Relaxed structures from a DFT study of a C dangling bond (backed by three C) near the interface of SiO2 on diamond(111)

They can include metastable forms and reference structures, such as a clean host or a free molecule. Learned potentials proposed many of the starting structures, and made any amorphous part.

A periodic cell (C400H7O132Si48, net moment 1 μB), relaxed in HSE06:
587
Lattice="11.3272 10.8996 0 -8.8101 10.8996 0 0.5318 0.5294 20.6019" pbc="T T T"
C -1.108 2.307 0.747
C 1.389 2.316 0.727
C -2.375 4.477 0.711
C 2.637 4.502 0.744
C -3.649 6.676 0.727
C 1.374 6.658 0.7
C 3.896 6.686 0.743
C 6.42 6.676 0.727
C -2.395 8.833 0.723
C 0.127 8.837 0.692
C 7.674 8.833 0.722
C 2.659 8.853 0.702
C -8.674 11.028 0.712
C -6.146 11.026 0.73
C -3.642 11.009 0.68
C -1.124 11.022 0.704
C 1.394 11.028 0.712
C 3.923 11.026 0.729
C 6.426 11.009 0.679
C 8.945 11.022 0.704
C -4.901 13.211 0.695
C -2.383 13.203 0.7
C 0.151 13.207 0.747
C 2.648 13.216 0.727
C 5.168 13.211 0.695
C 7.685 13.203 0.699
C -3.646 15.396 0.713
C -1.116 15.377 0.711
C 3.896 15.402 0.744
C 6.423 15.396 0.713
C 2.632 17.558 0.7
C 5.154 17.586 0.744
C 1.386 19.736 0.692
C 3.917 19.753 0.702
C 0.131 4.483 0.772
C -1.139 6.642 0.752
C -4.904 8.844 0.755
C 5.165 8.844 0.754
C 1.39 15.383 0.772
C 0.119 17.541 0.752
C 0.139 1.579 1.237
C 3.909 3.766 1.229
C -2.395 5.93 1.231
C 2.638 5.949 1.23
C -6.161 8.13 1.247
C -3.651 8.121 1.247
C -1.133 8.111 1.232
C 1.392 8.119 1.201
C 3.908 8.13 1.246
C 6.418 8.121 1.246
C -7.415 10.301 1.246
C -4.896 10.294 1.233
C -2.385 10.294 1.233
C 0.133 10.294 1.204
C 2.653 10.301 1.245
C 5.173 10.294 1.233
C 7.684 10.294 1.233
C 10.202 10.294 1.204
C -6.156 12.481 1.229
C -3.643 12.474 1.186
C -1.123 12.474 1.23
C 1.398 12.479 1.237
C 3.912 12.481 1.228
C 6.426 12.474 1.185
C 8.946 12.474 1.23
C -2.387 14.659 1.217
C 5.167 14.666 1.228
C 7.682 14.66 1.217
C -1.136 16.83 1.231
C 3.897 16.849 1.23
C 0.126 19.011 1.232
C 2.651 19.018 1.202
C -1.119 3.761 1.262
C 1.384 3.766 1.266
C 0.128 5.928 1.261
C 5.161 5.946 1.254
C 0.14 14.66 1.262
C 2.642 14.665 1.265
C 1.387 16.828 1.261
C 6.42 16.846 1.255
C -3.644 12.477 2.749
C 6.425 12.477 2.748
C 0.137 1.578 2.773
C -1.13 3.758 2.786
C 1.392 3.758 2.789
C -2.392 5.933 2.773
C 0.133 5.941 2.785
C 2.642 5.945 2.772
C 5.164 5.94 2.781
C -6.166 8.124 2.778
C -3.642 8.118 2.778
C -1.127 8.118 2.77
C 1.391 8.119 2.757
C 3.902 8.124 2.777
C 6.427 8.118 2.777
C -7.417 10.3 2.775
C -4.896 10.305 2.771
C -2.385 10.299 2.768
C 0.132 10.294 2.755
C 2.651 10.3 2.774
C 5.172 10.305 2.77
C 7.684 10.298 2.768
C 10.201 10.294 2.755
C -6.157 12.482 2.77
C -1.127 12.475 2.766
C 1.396 12.478 2.773
C 3.911 12.482 2.769
C 8.942 12.475 2.766
C -4.901 14.66 2.768
C -2.387 14.658 2.764
C 0.129 14.658 2.786
C 2.651 14.658 2.789
C 5.168 14.66 2.768
C 7.682 14.658 2.764
C -1.133 16.832 2.772
C 1.392 16.84 2.785
C 3.9 16.845 2.772
C 6.422 16.84 2.781
C 0.132 19.018 2.769
C 2.65 19.019 2.757
C 0.132 3.03 3.294
C 2.652 3.033 3.289
C -3.647 5.21 3.285
C -1.129 5.212 3.291
C 1.391 5.214 3.295
C 3.904 5.213 3.282
C -4.905 7.395 3.288
C -2.386 7.39 3.284
C 0.133 7.394 3.282
C 2.646 7.395 3.282
C 5.164 7.395 3.287
C -6.158 9.576 3.286
C -3.642 9.574 3.284
C -1.125 9.571 3.277
C 1.39 9.571 3.273
C 3.91 9.576 3.285
C 6.427 9.574 3.284
C 8.944 9.571 3.277
C 0.133 11.748 3.274
C 10.202 11.748 3.275
C -7.416 11.754 3.284
C -4.899 11.755 3.278
C -2.386 11.752 3.274
C 2.652 11.754 3.284
C 5.17 11.755 3.277
C 7.683 11.752 3.273
C -3.644 13.93 3.273
C -1.129 13.929 3.283
C 1.391 13.93 3.293
C 3.911 13.933 3.289
C 6.425 13.93 3.273
C 8.939 13.929 3.283
C -2.389 16.109 3.285
C 0.129 16.111 3.291
C 2.649 16.114 3.295
C 5.162 16.114 3.283
C -1.127 18.29 3.283
C 1.392 18.294 3.283
C 3.905 18.295 3.283
C 2.649 20.471 3.274
C 0.131 3.03 4.825
C 2.652 3.033 4.825
C -3.646 5.211 4.819
C -1.128 5.213 4.821
C 1.392 5.214 4.826
C 3.905 5.211 4.818
C -4.903 7.393 4.821
C -2.384 7.392 4.818
C 0.135 7.395 4.819
C 2.647 7.393 4.818
C 5.166 7.393 4.819
C -6.159 9.576 4.82
C -3.642 9.575 4.818
C -1.124 9.573 4.816
C 1.39 9.572 4.812
C 3.91 9.575 4.819
C 6.428 9.575 4.817
C 8.945 9.573 4.816
C 0.131 11.749 4.813
C 10.2 11.749 4.813
C -7.418 11.753 4.819
C -4.9 11.756 4.819
C -2.386 11.752 4.814
C 2.651 11.753 4.818
C 5.169 11.756 4.817
C 7.683 11.753 4.813
C -3.644 13.929 4.817
C -1.13 13.929 4.819
C 1.39 13.93 4.824
C 3.91 13.932 4.825
C 6.424 13.929 4.817
C 8.939 13.929 4.819
C -2.387 16.11 4.819
C 0.131 16.112 4.821
C 2.651 16.114 4.826
C 5.164 16.112 4.819
C -1.125 18.291 4.818
C 1.393 18.294 4.819
C 3.906 18.293 4.819
C 2.649 20.471 4.813
C -1.129 2.301 5.33
C 1.392 2.305 5.335
C -2.387 4.485 5.328
C 0.133 4.486 5.331
C 2.651 4.487 5.337
C -3.644 6.666 5.329
C -1.125 6.666 5.329
C 1.393 6.668 5.335
C 3.906 6.663 5.329
C 6.425 6.666 5.329
C -4.9 8.847 5.329
C -2.383 8.848 5.327
C 0.135 8.846 5.33
C 2.648 8.847 5.326
C 5.169 8.847 5.327
C 7.686 8.848 5.327
C -6.159 11.029 5.331
C -3.642 11.028 5.33
C -1.127 11.025 5.328
C 1.389 11.025 5.324
C 3.909 11.029 5.329
C 6.427 11.028 5.327
C 8.942 11.025 5.328
C -4.902 13.207 5.337
C -2.387 13.203 5.331
C 0.129 13.2 5.33
C 2.65 13.205 5.334
C 5.166 13.206 5.336
C 7.682 13.203 5.33
C -3.647 15.383 5.329
C -1.129 15.384 5.328
C 1.391 15.385 5.331
C 3.909 15.387 5.337
C 6.422 15.383 5.329
C 0.134 17.565 5.329
C 2.652 17.568 5.335
C 5.165 17.564 5.331
C 1.394 19.746 5.33
C 3.907 19.747 5.327
C 2.649 21.925 5.326
C -1.13 2.301 6.866
C 1.39 2.305 6.87
C -2.386 4.485 6.858
C 0.133 4.486 6.861
C 2.651 4.488 6.875
C -3.641 6.667 6.863
C -1.124 6.665 6.862
C 1.394 6.667 6.871
C 3.908 6.662 6.865
C 6.428 6.667 6.863
C -4.899 8.848 6.861
C -2.381 8.849 6.862
C 0.137 8.845 6.867
C 2.649 8.846 6.86
C 5.171 8.847 6.859
C 7.688 8.849 6.861
C -6.161 11.029 6.867
C -3.643 11.028 6.866
C -1.128 11.024 6.869
C 1.388 11.026 6.86
C 3.908 11.029 6.866
C 6.427 11.029 6.863
C 8.941 11.024 6.869
C -4.905 13.207 6.88
C -2.387 13.202 6.87
C 0.129 13.201 6.866
C 2.649 13.204 6.87
C 5.164 13.207 6.879
C 7.681 13.202 6.869
C -3.646 15.384 6.867
C -1.128 15.385 6.858
C 1.391 15.386 6.861
C 3.909 15.387 6.875
C 6.423 15.384 6.866
C 0.135 17.564 6.862
C 2.653 17.567 6.871
C 5.167 17.564 6.867
C 1.396 19.744 6.867
C 3.908 19.746 6.861
C 2.649 21.924 6.862
C 0.131 1.576 7.379
C -1.128 3.756 7.364
C 1.391 3.76 7.376
C -2.387 5.94 7.372
C 0.137 5.94 7.375
C 2.65 5.941 7.392
C 5.171 5.936 7.376
C -6.161 8.119 7.365
C -3.634 8.126 7.374
C -1.123 8.118 7.369
C 1.397 8.117 7.388
C 3.908 8.115 7.357
C 6.435 8.126 7.373
C -7.422 10.301 7.372
C -4.899 10.301 7.372
C -2.387 10.301 7.382
C 0.134 10.297 7.378
C 2.644 10.303 7.365
C 5.173 10.303 7.364
C 7.682 10.301 7.382
C 10.202 10.297 7.378
C -6.166 12.48 7.392
C -3.646 12.479 7.386
C -1.13 12.473 7.388
C 1.389 12.475 7.379
C 3.903 12.48 7.391
C 6.423 12.479 7.386
C 8.938 12.473 7.388
C -4.905 14.662 7.395
C -2.386 14.658 7.37
C 0.131 14.656 7.364
C 2.65 14.66 7.375
C 5.164 14.661 7.394
C 7.682 14.658 7.37
C -1.128 16.84 7.372
C 1.396 16.839 7.375
C 3.908 16.841 7.392
C 6.429 16.836 7.376
C 0.136 19.017 7.369
C 2.656 19.017 7.388
C 0.127 1.577 8.918
C -1.128 3.764 8.887
C 1.388 3.761 8.905
C 3.905 3.764 8.947
C -2.377 5.935 8.907
C 0.13 5.934 8.908
C 2.65 5.944 8.944
C 5.177 5.942 8.913
C -6.155 8.13 8.886
C -3.63 8.126 8.912
C -1.121 8.115 8.896
C 1.401 8.114 8.94
C 3.914 8.13 8.892
C 6.438 8.126 8.912
C -7.414 10.294 8.904
C -4.909 10.297 8.901
C -2.387 10.3 8.928
C 0.134 10.295 8.915
C 2.655 10.293 8.912
C 5.159 10.296 8.908
C 7.68 10.3 8.928
C 10.201 10.295 8.914
C -6.17 12.48 8.941
C -3.651 12.48 8.927
C -1.129 12.475 8.938
C 1.387 12.476 8.918
C 3.899 12.479 8.941
C 6.417 12.478 8.927
C 8.937 12.475 8.938
C -2.383 14.66 8.898
C 0.131 14.663 8.887
C 2.646 14.66 8.905
C 5.163 14.662 8.945
C 7.685 14.659 8.898
C -1.118 16.835 8.906
C 1.389 16.834 8.908
C 3.908 16.842 8.943
C 6.436 16.84 8.913
C 0.137 19.014 8.896
C 2.659 19.014 8.94
C 3.91 9.571 9.282
C 0.117 3.035 9.406
C -3.629 5.214 9.431
C -1.125 5.209 9.389
C 1.38 5.215 9.442
C 3.914 5.222 9.45
C -4.884 7.412 9.381
C -2.377 7.382 9.427
C 0.139 7.379 9.428
C 5.187 7.414 9.384
C -6.159 9.572 9.387
C -3.652 9.576 9.442
C -1.125 9.571 9.419
C 1.401 9.562 9.435
C 6.415 9.574 9.445
C 8.942 9.571 9.419
C -7.425 11.743 9.445
C -4.92 11.748 9.43
C 0.127 11.749 9.439
C 2.646 11.743 9.449
C 5.146 11.748 9.433
C 10.194 11.749 9.438
C -3.647 13.933 9.435
C -1.113 13.935 9.412
C 1.376 13.933 9.406
C 6.421 13.932 9.434
C 8.955 13.934 9.412
C -2.37 16.115 9.431
C 0.134 16.108 9.389
C 2.639 16.114 9.442
C 5.173 16.119 9.448
C -1.118 18.282 9.427
C 1.398 18.279 9.428
C 2.658 20.464 9.431
C 2.64 3.036 9.457
C 2.669 7.405 9.456
C -2.392 11.753 9.457
C 7.674 11.752 9.459
C 3.899 13.935 9.457
C 3.928 18.302 9.453
H -1.126 5.2 10.473
H -6.159 9.565 10.47
H 0.132 16.099 10.473
O 0.063 3.054 10.799
O -2.355 7.338 10.836
O 0.141 7.332 10.831
O -4.837 7.476 10.754
O 5.234 7.479 10.754
O 1.436 9.535 10.839
O -1.124 9.572 10.821
O 8.945 9.572 10.821
O -4.98 11.725 10.827
O 0.113 11.74 10.838
O 5.085 11.724 10.827
O 10.177 11.742 10.837
O -3.647 13.93 10.841
O 6.421 13.929 10.84
O -1.063 13.956 10.806
O 1.322 13.953 10.798
O 9.005 13.955 10.806
O -1.095 18.237 10.835
O 1.4 18.232 10.831
O 2.695 20.437 10.838
O 2.623 3.044 10.869
O -3.58 5.209 10.852
O 1.325 5.222 10.857
O 3.936 5.246 10.864
O 2.723 7.461 10.876
O -3.7 9.578 10.863
O 6.368 9.574 10.862
O -7.417 11.707 10.864
O 2.654 11.708 10.865
O -2.412 11.754 10.875
O 7.651 11.751 10.876
O 3.881 13.943 10.868
O -2.321 16.11 10.851
O 2.583 16.12 10.857
O 5.194 16.138 10.862
O 3.983 18.355 10.877
Si 1.32 3.744 11.506
Si 4.036 6.738 11.479
Si -1.1 8.11 11.48
Si 1.359 10.992 11.517
Si 6.348 11.046 11.534
Si -3.712 11.051 11.534
Si -2.345 14.618 11.479
Si 2.578 14.642 11.506
Si 7.723 14.616 11.479
Si 5.295 17.627 11.478
Si 0.159 19.009 11.48
Si 2.611 21.895 11.516
O 4.473 6.816 13.006
O 5.733 17.711 13.005
O 1.075 3.668 13.078
O -1.038 8.254 13.062
O 1.259 10.918 13.108
O 11.327 10.919 13.107
O -3.873 11.099 13.136
O 6.193 11.097 13.137
O -2.255 14.488 13.06
O 7.811 14.487 13.06
O 2.334 14.566 13.078
O 0.222 19.154 13.062
O -2.888 6.802 14.081
O -1.63 17.702 14.08
Si -4.509 6.563 14.179
Si 5.559 6.566 14.178
Si -1.578 7.715 14.476
Si -2.951 14.521 14.517
Si 7.117 14.519 14.517
Si -0.319 18.615 14.475
Si 0.833 3.336 14.635
O -4.027 13.314 14.641
O 6.04 13.312 14.642
Si 2.091 14.235 14.635
O 5.181 5.069 14.66
Si 1.415 11.15 14.7
Si 11.483 11.151 14.699
Si -3.921 11.685 14.661
Si 6.146 11.683 14.661
O 6.439 15.967 14.662
O 0.737 1.748 14.901
O 1.995 12.647 14.902
O -0.553 3.924 15.231
O -0.318 6.952 15.182
O 0.705 14.824 15.231
O 0.941 17.852 15.182
O 2.111 4.029 15.339
O -4.929 7.615 15.296
O 5.142 7.616 15.298
O 2.53 10.149 15.301
O -2.484 11.442 15.323
O 7.584 11.441 15.322
O 3.369 14.929 15.339
O 3.789 21.05 15.3
O -1.881 8.947 15.494
O 8.189 8.947 15.494
O 0.031 10.856 15.492
O 10.099 10.857 15.492
O -5.075 10.97 15.561
O 4.994 10.969 15.563
O -1.823 14.502 15.658
O 8.247 14.5 15.658
Si -1.449 10.433 16.008
Si 8.619 10.433 16.007
Si -1.724 4.124 16.333
Si -0.466 15.024 16.333
Si -6.323 10.274 16.355
Si 3.746 10.273 16.356
O 3.217 6.259 16.501
O 4.475 17.159 16.501
Si 2.372 4.895 16.672
Si -0.218 6.471 16.735
Si 4.415 7.325 16.689
Si 3.63 15.794 16.672
Si 1.041 17.371 16.735
Si 5.673 18.225 16.689
O -1.645 5.675 16.868
O -0.386 16.575 16.868
O 0.904 5.377 17.146
O -6.095 8.828 17.062
O 3.973 8.827 17.064
O 2.162 16.277 17.146
O -1.636 10.601 17.615
O 8.433 10.602 17.615
O -1.618 3.268 17.693
O 3.086 3.855 17.69
O -4.566 6.676 17.697
O 5.503 6.675 17.697
O 0.19 7.751 17.67
O -6.781 11.134 17.655
O 3.287 11.134 17.655
O -0.36 14.168 17.693
O 4.345 14.755 17.69
O 1.45 18.651 17.67
Si 0.556 7.857 19.246
Si -1.81 10.77 19.207
Si 8.259 10.77 19.207
Si -6.859 10.893 19.242
Si 3.21 10.893 19.242
Si 1.815 18.757 19.246
Si -1.784 3.497 19.263
Si 3.171 3.622 19.268
Si 5.662 6.538 19.278
Si -0.526 14.397 19.263
Si 4.43 14.522 19.268
Si 6.921 17.439 19.278
O 0.668 0.671 19.915
O 1.896 2.889 19.919
O -1.793 4.991 19.895
O 1.861 7.139 19.879
O -3.133 7.259 19.923
O 6.936 7.259 19.922
O -1.891 9.328 19.919
O 0.641 9.345 19.869
O 8.178 9.328 19.919
O 3.24 9.401 19.886
O -5.568 11.549 19.933
O -3.121 11.475 19.859
O -0.582 11.548 19.898
O 4.501 11.549 19.933
O 6.948 11.476 19.859
O 9.487 11.548 19.898
O 1.926 11.57 19.915
O -1.843 13.724 19.896
O 8.226 13.724 19.896
O -4.369 13.759 19.886
O 3.154 13.789 19.919
O 5.7 13.759 19.885
O -3.121 15.949 19.896
O -0.534 15.891 19.895
O 6.948 15.949 19.895
O 3.12 18.039 19.879
O 1.9 20.245 19.869
O 4.499 20.301 19.886
O -0.51 2.849 19.964
O 3.123 5.071 19.953
O -0.639 7.1 19.972
O 4.416 7.277 19.953
O 0.748 13.748 19.963
O 4.382 15.971 19.953
O 0.62 17.999 19.972
O 5.674 18.177 19.954
H 0.664 5.009 20.291
H -4.372 9.371 20.272
H 5.697 9.371 20.272
H 1.922 15.909 20.29
